{"compound": "V_O in a stack of (010) m-HfO2 between (001) TiN electrodes", "system": "9.9 Å from the electrode's outer plane at interface 1, in the monoclinic HfO2, at a site bonded to 3 Hf, 9.4×10¹³ per cm²", "method": "LAK", "remark": "one site in one model; not checked against measurements", "formation energy at the electrode's Fermi level (against O2 molecules) [eV]": 6.72, "scavenging energy to move this site's O into the electrode (negative if favourable) (on an inner site of the electrode's N, which is pushed towards the interface or into it) [eV]": 6.98, "scavenging energy to move this site's O into the electrode (negative if favourable) (in a vacancy of N that the electrode already has) [eV]": 2.28, "energy to move this site's O to the nearer interface (negative if favourable) [eV]": 0.18}
{"compound": "extra O atom at an interstitial site in a stack of monoclinic HfO2(010) between Pt(111) electrodes", "system": "2.9 Å inside the electrode from interface 1, 9.4×10¹³ per cm²", "method": "DFT (PBEsol)", "remark": "one site in one model; not checked against measurements", "formation energy at the electrode's Fermi level (against O2 molecules) [eV]": 1.09}
{"compound": "an O vacancy in a stack of amorphous SiO2 between Pt(111) electrodes", "system": "8.5 Å from the electrode's outer plane at interface 1, in the amorphous SiO2, at a site bonded to 2 Si, 9.9×10¹³ per cm²", "method": "r2SCAN meta-GGA", "remark": "one site in one model; includes a wider rearrangement of the stack; not checked against measurements", "formation energy at the electrode's Fermi level (against O2 molecules) [eV]": 5.32, "scavenging energy to move this site's O into the electrode (negative if favourable) (between the electrode's inner atoms) [eV]": 6.08, "energy to move this site's O to the nearer interface (negative if favourable) [eV]": 3.63}
{"compound": "interstitial oxygen in a stack of amorphous SiO2 sandwiched between TiN(001) electrodes with 1.7 more O atoms per nm²", "system": "6.3 Å from the electrode's outer plane at interface 1, in the amorphous SiO2, 8.6×10¹³ per cm²", "method": "LAK", "remark": "one site in one model; a lone defect's would differ; only one void was searched; not checked against measurements", "formation energy at the electrode's Fermi level (against O2 molecules) [eV]": 0.54}
{"compound": "nitrogen vacancy in a stack of (001)-oriented monoclinic HfO2 between two TaN(001) electrodes", "system": "4.2 Å inside the electrode from interface 1, at a site bonded to 6 Ta, 7.5×10¹³ per cm²", "method": "DFT (PBEsol)", "remark": "one site in one model; not checked against measurements", "formation energy at the electrode's Fermi level (against N2 molecules) [eV]": 1.71}
{"compound": "interstitial O atom in a symmetric Mo(110)/amorphous Al2O3/Mo(110) structure", "system": "3.8 Å from the electrode's outer plane at interface 1, in the amorphous Al2O3, 8.9×10¹³ per cm²", "method": "LAK", "remark": "one site in one model; includes another atom's leaving its site; includes a wider rearrangement of the stack; only one void was searched; not checked against measurements", "formation energy at the electrode's Fermi level (against O2 molecules) [eV]": -2.67}
{"compound": "Al_Ti substitution in the TiN(001)/amorphous Al2O3/TiN(001) sandwich", "system": "in the electrode's outer plane at interface 1, at a site bonded to 5 N + 1 O, 8.6×10¹³ per cm²", "method": "r2SCAN meta-GGA", "remark": "one site in one model; not checked against measurements", "formation energy at the electrode's Fermi level (against fcc Al and hcp Ti) [eV]": 1.45}
{"compound": "Al_Ru defect in an MIM stack of amorphous SiO2 between Ru(0001) electrodes with an excess of 1.1 O/nm²", "system": "in the electrode's outer plane at interface 1, at a site bonded to 1 O + 9 Ru, 10.5×10¹³ per cm²", "method": "DFT (PBEsol)", "remark": "one site in one model; not checked against measurements", "formation energy at the electrode's Fermi level (against fcc Al and hcp Ru) [eV]": -1.63}